Simulation summary

hydroxyl-covered wurtzite-type ZnO(0001) bearing 5.6 bridge-bonded OH groups per square nanometer, surface Zn atom (bonded to 4 O; 1.3 Å below the adsorbate-free surface's top heavy atom; one of 3 alike) beside intact adsorbed Mo(CO)6, coverage 0.92 per nm² | PBEsol ΔSCF on r²SCAN+rVV10 geometries (remark: its lab check passed, but had no case like this; the slab has an unscreened polarization field; the slab's own field lowers the top's lines by roughly 0.2 eV against the substrate's; its calibration, in a metal, may not carry over; a bond of the surface opens) | BE(Zn 2p3/2) relative to E_vac of the surface prior to adsorption (single-line experimental calibration): 1024.41 eV